compound; symmetry; case; method; result; measured
Y3Ni13B2; P6/mmm; -; DFT (PBEsol); "density of states within about 0.4 eV of the Fermi level 0.776 states/eV per atom; spin polarisation near the Fermi level -11.36 %; largest spin moment on one atom 0.191 μB"; -
rhombohedral lithium niobate; R3c; (10-10)-plane biaxial strain: -0.5%; HSE06@PBE; computed smallest direct gap 5.469 eV; unstrained LiNbO3 (R3c): smallest direct gap = 4.0 eV (single crystal, 298 K, direct transition)
Sr2BiNbO6; Pmm2; under 8 GPa pressure; DFT (PBEsol); volume 14.8 Å³ per atom; -
InGa2PBi2; I-4m2; -; PET-MAD-S 1.6 (machine-learned potential); bulk modulus 45 GPa; -
W3C; Pnma; -0.8% biaxial strain in the (010) plane; DFT (PBEsol); volume 12.8 Å³ per atom; -
NbAl; P4/mmm; -; PET-OMat-S (machine-learned potential); formation energy -0.29 eV per atom; -
rocksalt rubidium chloride; Fm-3m; -; GW (G0W0 from PBE); computed band gap 7.78 eV; band gap = 8.3 eV
ZnPbPAs; I212121; -; DFT-LDA; volume 24.7 Å³ per atom; -